Computed values

compound	space group	system	functional	remark	work function Φ [eV]
ordered InP0.5As0.5(11-20) slab	No. 187	3.9 Å thick	r²SCAN	-	5.60
Ca3Zn	Pnma	(100) surface, 11.8 Å film	PBEsol	-	2.78
Se6 Ta1 Zr2	-	2D slab	mTASK	-	4.72
Hf2TiNi	P4/mmm	(110) surface, 11.0 Å film	r²SCAN	-	3.85
IrRh2	-	(001) film, about 11 Å thick, with Pt for the outermost Ir	r²SCAN	-	5.40
N1 Pt1 Zr3(110) slab	No. 63	9.6 Å thick	HSE06	-	3.21
Mo1 S3 Se1 V1	-	2D slab	r2SCAN+SOC	doubtful	6.05
Nb1 Ru4 Ti3(110) slab	No. 123	4.3 Å thick	r2SCAN+rVV10	-	4.43
Ca2 Pd6 Sb1(100) slab	No. 12	14.2 Å thick	PBEsol	-	3.95
Sc2Al3Ge2	C2/m	(100) surface, 14.4 Å film	HISS	-	4.03
Mo2 Ti2 V1(0001) slab	No. 166	13.5 Å thick	HSEsol	-	3.49
Co2Ni	I4/mmm	(110) surface, 8.6 Å film	optPBE-vdW	-	4.96
Hf1 In1 Sc2(110) slab	No. 123	9.2 Å thick	PBEsol	-	3.75
Bi1 In1 S2	-	slab cut parallel to the (100) plane, roughly 12 angstroms thick, using the ordered phase's crystallographic axes, outermost sulfur atoms replaced by selenium	HISS+SOC	doubtful	4.85
Al1 Cu2 Y3(110) slab	No. 123	7.3 Å thick	LDA	-	3.63
B2 Hf1 Ni2(100) slab	No. 139	8.5 Å thick	HSEsol	-	4.38
As1 Fe1 Mn1(10-10) slab	No. 189	21.4 Å thick	HISS	-	4.16
Ag1 Al4 Ge2 La1(10-10) slab	No. 166	4.9 Å thick	PBEsol	-	4.42
Mo1 N1 Ta1(101) slab	No. 129	8.6 Å thick	r2SCAN+SOC	-	4.63
Pt3 Se5 Te5 V2	No. 8	2D slab, 1L nanosheet	r2SCAN+D3(BJ)	doubtful	4.74
In2 Rh1	-	slab cut parallel to the (10-10) plane, thickness ≈ 13 Å, Ga substituted for the outermost In	r²SCAN	-	4.49
AuCu8	-	(101) film, about 10 Å thick ({311} on the underlying cubic axes), with Mn for the outermost Cu	PBEsol	-	3.86
Se5 Y6 Zn1(010) slab	No. 12	6.1 Å thick	LDA	-	3.25
Ag1 Cu1(110) slab	No. 123	6.1 Å thick	r²SCAN	-	4.46
USiS	P4/nmm	(100) surface, 3.7 Å film	r²SCAN	-	4.65
Ag1 Pd1 Zn2(110) slab	No. 123	8.0 Å thick	HSE06	-	4.36
LaPdIn4	Cmcm	(110) surface, 4.4 Å film	PBEsol	-	3.81
Cr2B	-	(010) film, about 7 Å thick	PBEsol	-	4.06
Au2 In1 Ni1	-	slab cut parallel to the (100) plane, film thickness ca. 8 Å, Miller indices {110} referred to the underlying tetragonal lattice	vdW-DF-C09	-	4.75
Ca1 Ir1 P1	-	slab cut parallel to the (100) plane, roughly 8 angstroms thick, using the ordered phase's crystallographic axes, outermost calcium atoms replaced by lanthanum	HSE06	-	2.91
Co1 Ni4 Pd3(100) slab	No. 139	3.7 Å thick	HISS	doubtful: the cells may be in different spin or electronic states, so their differences needn't come from the stated change	4.64
Ge1 Mg1 Pd1 Pt1(110) slab	No. 216	6.6 Å thick	r2SCAN+rVV10	-	4.49